DFT results

Formula; Space group; Theory; Calculated band gap [eV]; experiment
K3BaVS5; P63mc; hybrid DFT (HSE06); 0.91; -
Ti36Al20N21; P-3m1, trigonal; DFT (r2SCAN); 0.00; -
Aurivillius-phase SrBi2Ta2O9; Cmc21; hybrid DFT (HSE06); 3.75; band gap = 3.94 eV (photoconductivity)
Zn6SiO8; Cm, monoclinic; hybrid DFT (HSE06); 2.17; -
NaScSe2; R-3m, rhombohedral; HSE06+D3; 2.06; -
Sr3Ge2N2; P21/m, monoclinic; r²SCAN+rVV10; 0.00; -
Sn2SeS; Pmn21, orthorhombic; hybrid DFT (HSE06); 1.04; -
K2PtH6 (potassium hexahydridoplatinate); Fm-3m, cubic; r²SCANh; 5.00; -
Rb2TlH3S3; Cm, monoclinic; an optimally tuned hybrid with spin-orbit coupling; 3.54; -
La2NiN; Cmcm, orthorhombic; DFT (r2SCAN); 0.00; -
Cs3AgGe4; Pmmn, orthorhombic; DFT (r2SCAN); 1.16; -
tetragonal perovskite strontium stannate; -; hybrid DFT (HSE06); 3.48; SrSnO3 (Pnma): optical gap = 3.88 eV (298 K, direct allowed transition, undoped, UV-visible absorption)